Calculated properties

Within HSE06 hybrid DFT, monoclinic WTi2SiC4 [Pm] is found to have a volume of 12.2 Å³ per atom.